DFT results

We ran transition-state theory on HSE06//r²SCAN+rVV10 with r²SCAN+rVV10's prefactor on a lone Na adatom on an octahedrally coordinated (1T) SnS₂ monolayer (remark: the same calculation in r2SCAN+rVV10 missed its lab check on barriers; the program warned about an electronic state; may depend on the cell and k-mesh; only a scale, as the barrier is under 3 kT) and found that its hopping rate per path in the easiest direction at 250 °C is 2.1e+11 s⁻¹ and its hopping rate per path in the easiest direction at 400 °C is 3.7e+11 s⁻¹.
We ran r2SCAN on an In atom (bonded to 5 O; 3.36 Å from the defect) at an O vacancy holding one H (charge +1; as H on metal; the missing O was bonded to 4 In; nearest metals In at 2.3 Å, In at 2.4 Å, In at 2.5 Å, In at 2.6 Å and In at 3.5 Å) in a-In₂O₃ (remark: such values missed their lab check, which had only other elements; a learned potential made the glass) and found that its indium-115 quadrupolar coupling C_Q is -266 MHz and its asymmetry ηQ of the quadrupole coupling tensor is 0.58.